Task: estimate the r2SCAN+rVV10 shifted to the HSE06 gap result for monoclinic K3 Se6 U1 V2 (C2/m).
Answer: index of refraction for b-polarized light (589 nm) 1.05, RI at 589 nm (along a) 1.16 and refractive index along c* at a wavelength of 589 nm 2.35

Task: estimate the r2SCAN result for monoclinic Gd2O3 (C2/m).
Answer: mean Bader effective charge QB of Gd 2.11 e and mean Bader effective charge QB of O -1.41 e